First-principles data

At the r2SCAN with semicore states level, an O atom (bonded to 3 In and 1 Zn at 1.91 to 2.27 Å) in InGaZnO4 in the amorphous phase (quenched structure 4, no defects) (remark: such values missed their lab check; a learned potential made the glass) shows a C_Q(¹⁷O) of 2.38 MHz.